Task: estimate the r2SCAN + spin-orbit coupling result for n-type carriers in Zn2HgMgSe4 (space group I-42m).
Answer: maximum power factor divided by relaxation time at 300 K 1.4 ×10¹⁰ W/(m K² s), maximum power factor divided by relaxation time at 600 K 3.9 ×10¹⁰ W/(m K² s) and maximum power factor divided by relaxation time at 900 K 7.0 ×10¹⁰ W/(m K² s)

Task: estimate the r2SCAN + spin-orbit coupling result for n-type carriers in HfMgN2 (space group Pnma).
Answer: thermopower S with 1e+18 carriers/cm³ at 600 K -579 uV/K, thermopower S with 1e+19 carriers/cm³ at 600 K -381 uV/K, thermopower S with 1e+20 carriers/cm³ at 600 K -192 uV/K and thermopower S with 1e+21 carriers/cm³ at 600 K -61 uV/K

Task: estimate the r2SCAN + spin-orbit coupling result for holes in PbSe (space group Cmcm) (remark: The undoped crystal's own electrons and holes change the coefficient by 10 μV/K or more up to 10¹⁹ per cm³ at 900 K, and the second set's often at heavier doping and lower temperature too. Those values hang on the gap, and on giving electrons and holes the same relaxation time. r2SCAN usually makes a gap too narrow. HSE06 gives these bands a gap of 0.88 eV).
Answer: thermopower S with 1e+18 carriers/cm³ at 300 K 486 uV/K, thermopower S with 1e+19 carriers/cm³ at 300 K 294 uV/K, thermopower S with 1e+20 carriers/cm³ at 300 K 128 uV/K and thermopower S with 1e+21 carriers/cm³ at 300 K 45 uV/K

Q: What does r2SCAN+U give for SrMn3C4O12 (space group R32) (remark: has imaginary modes; without LO-TO splitting)?
A: The top zone-centre optical mode is 1489 cm^-1.

Task: estimate the DFT (r2SCAN) result for glaserite-type V2LuRb3O8 (remark: has imaginary modes).
Answer: lowest phonon frequency ω_min (imaginary shown as negative) -28 cm^-1, phonon cutoff frequency 989 cm^-1 and highest zone-centre LO frequency 989 cm^-1

Task: estimate the r2SCAN + spin-orbit coupling result for vacancy-ordered double perovskite PtCs2I6 (remark: The undoped crystal's own electrons and holes change the coefficient by 10 μV/K or more up to 10¹⁹ per cm³ at 600 K and up to 10²⁰ at 900 K, and the second set's often at heavier doping and lower temperature too. Those values, of which some even have their sign reversed, hang on the gap, and on giving electrons and holes the same relaxation time. r2SCAN usually makes a gap too narrow. HSE06 gives these bands a gap of 1.04 eV).
Answer: S (undoped, 300 K) -441 uV/K, S (undoped, 600 K) -268 uV/K and S (undoped, 900 K) -205 uV/K

Q: What does DFT (r2SCAN) give for Zn2Si2AsP3 (space group C2) (600 K)?
A: The 50% thermal conductivity accumulation frequency at 100 nm grain size is 70 cm^-1 and the 90% thermal conductivity accumulation frequency at 100 nm grain size is 177 cm^-1.

Task: estimate the r2SCAN + spin-orbit coupling result for electrons in MgGa2TiO6 (space group R3).
Answer: maximum power factor divided by relaxation time at 300 K 23 ×10¹⁰ W/(m K² s), maximum power factor divided by relaxation time at 600 K 25 ×10¹⁰ W/(m K² s) and maximum power factor divided by relaxation time at 900 K 22 ×10¹⁰ W/(m K² s)

Q: What does r2SCAN + spin-orbit coupling give for VO(PO4) (space group P4/n)?
A: The S (undoped, 900 K) is 528 uV/K.

Task: estimate the DFT (r2SCAN) result for V3PN (space group Cmcm).
Answer: percentage change in lattice constant a for a volume change of 1% 0.32, relative change in lattice constant b (%) for a volume expansion of 1% 0.47 and percent c-axis strain at 1% volumetric strain 0.21

Task: estimate the DFT (r2SCAN) result for PdF4 (space group Fdd2).
Answer: mass-specific isochoric heat capacity at 298 K 0.544 J/g·K

Task: estimate the r2SCAN+U result for BaCoV2O8 (space group P-3).
Answer: Ba root mean square displacement (1D RMSD) at 0 K 0.041 Å, Co root mean square displacement (1D RMSD) at 0 K 0.036 Å, V root mean square displacement (1D RMSD) at 0 K 0.039 Å and O root mean square displacement (1D RMSD) at 0 K 0.061 Å

Q: What does r2SCAN + spin-orbit coupling give for valence-band holes in YCd4O10B3 (space group Cm)?
A: The thermopower S with 1e+18 carriers/cm³ at 900 K is 789 uV/K, the thermopower S with 1e+19 carriers/cm³ at 900 K is 590 uV/K, the thermopower S with 1e+20 carriers/cm³ at 900 K is 393 uV/K and the thermopower S with 1e+21 carriers/cm³ at 900 K is 200 uV/K.

Task: estimate the DFT (r2SCAN) result for InAuS2 (space group R-3m) (300 K).
Answer: median group velocity of heat-carrying phonons along the direction of lowest thermal conductivity 1.4 km s⁻¹ and median phonon scattering time for heat-carrying modes in the direction of poorest heat conduction 54 ps

Q: What does HSE06 + spin-orbit coupling give for n-type carriers in TaO2 (space group I4_1/a)?
A: The maximum power factor divided by relaxation time at 300 K is 16 ×10¹⁰ W/(m K² s), the maximum power factor divided by relaxation time at 600 K is 34 ×10¹⁰ W/(m K² s) and the maximum power factor divided by relaxation time at 900 K is 41 ×10¹⁰ W/(m K² s).

Q: What does DFT (r2SCAN) give for GaIrRuHf (space group F-43m)?
A: The Hf root mean square displacement (1D RMSD) at 298 K is 0.052 Å, the Ru root mean square displacement (1D RMSD) at 298 K is 0.054 Å, the Ir root mean square displacement (1D RMSD) at 298 K is 0.054 Å and the Ga root mean square displacement (1D RMSD) at 298 K is 0.067 Å.